{"compound": "4H-silicon carbide", "space_group": "P6₃mc, #186", "system": "silicon-site vanadium next to silicon-site gallium, 4H polytype, charge -1, spin 1/2, on the hexagonal site of Si and the quasi-cubic site of Si, about Cs symmetry, nucleus: C with 3 Si at 1.86 to 1.88 Å and 1 V at 1.98 Å, 1.98 Å from the atom with the most spin", "method": "r²SCAN on HSE06 geometries", "remark": "in a test radical the isotropic part was over 25% off the all-electron value", "isotropic ¹³C hyperfine coupling constant [MHz]": -16.1, "¹³C anisotropic hyperfine parameter b (A∥ = a + 2b) [MHz]": -1.09}
{"compound": "C (carbon)", "space_group": "Fd3̄m, #227", "system": "(Sn_C + B_C) complex, charge 0, spin 1/2, about C3v symmetry, nucleus: C with 4 C at 1.51 to 1.56 Å, 4.37 Å from the atom with the most spin, mean of 3 alike", "method": "DD-PBE0 on HSE06 geometries", "isotropic ¹³C hyperfine coupling constant [MHz]": 3.84, "¹³C anisotropic hyperfine parameter b (A∥ = a + 2b) [MHz]": 1.60, "N↑ − N↓ in the atom's Voronoi cell [electrons]": 0.011}